{"compound": "short-circuited TiB₂(0001)/ZrO₂(001)/TiB₂(0001) capacitor with a polar Pca2_1 film and B-terminated electrodes", "system": "8 cation planes thick, AlB2-type TiB2 strained to fit the film, abrupt single-domain model, polarization counted from cubic fluorite, at the interface that the polarization points away from", "method": "r2SCAN+rVV10", "remark": "not checked against measurements", "areal density of contacts from the film's O to the electrode's B [per nm²]": 12.5, "shortest length of contacts from the film's O to the electrode's B [Å]": 1.47, "mean length of contacts from the film's O to the electrode's B [Å]": 1.52, "areal density of contacts from the film's Zr to the electrode's B [per nm²]": 16.3, "shortest length of contacts from the film's Zr to the electrode's B [Å]": 2.66, "mean length of contacts from the film's Zr to the electrode's B [Å]": 2.89}